DFT results

DFT-r2SCAN run on a Si dangling bond (backed by two O and one Si) with added CH3 near the interface of SiO2 on Si(110), 1.4 Å into the amorphous SiO2 from interface 1 (remark: one site in one model; shallow levels aren't counted; a lower structure may be missing) finished: stable charge state throughout the Si band gap = 0.00 e